Simulation summary

SnPbY2O6 in R-3 was studied in PET-MAD-S 1.6 (machine-learned potential) (remark: without LO-TO splitting), where its top zone-centre optical mode equals 638 cm^-1.

Within HSE06+D3(BJ), 2H-NbSe2 in P63/mmc (+1.5% biaxial strain in the (0001) plane) is found to have a lowest zone-center optical phonon frequency (negative if imaginary) of 22.39 cm^-1.

SbRh3 in Pm-3m was studied in r2SCAN, where its unit cell dimension a equals 3.926 Å, its ρ_calc equals 11.81 g/cc, its mean distance to the closest neighbouring atom equals 2.776 Å, its shortest center-to-vertex distance in the Sb coordination polyhedron equals 2.776 Å and its longest Sb–X distance (X = first-shell neighbor) equals 2.776 Å.

Within HSE06, PbCaTe2 in P4/mmm is found to have a ρ_calc of 6.196 g/cc, a mean distance to the closest neighbouring atom of 3.228 Å, a unit cell dimension a of 4.566 Å, a cell length c of 6.460 Å and a mean bond length between the Pb site and its 6 nearest neighbours of 3.229 Å.

Al2Cu2Pt in P3m1 was studied in AM05, where its E_form equals -0.4 eV atom⁻¹.

Within PBEsol, AlGa3PAs3 in Amm2 (+0.75% biaxial strain in the (001) plane) (remark: without LO-TO splitting) is found to have a top zone-centre optical mode of 370 cm^-1.

Within rMS-RPBEl, SnGe5P6 in Cm is found to have a N(E) within ~0.4 eV of E_F of 0.047 states/eV per atom.

Within HSE06, In2Al2As3Bi in Pmm2 is found to have a calculated direct gap E_g,dir of 0.320 eV.

Within PBEsol, LiCa2PSe in P4/mmm (-4.5% biaxial strain in the (001) plane) is found to have a volume per atom of 23 Å³/atom.

Within HSE06, ordered Sc0.6Ga0.4N in C2/m is found to have a calculated direct gap E_g,dir of 2.666 eV.

Within MACE-MPA-0 (machine-learned potential), Cu9Au2Ga in P-3m1 is found to have a compression modulus of 130 GPa.

Sn2Ni2BaO7 in I4/mmm was studied in PBEsol+SOC (remark: not the ground state), where its total magnetic moment per atom equals 0.3 μB/atom.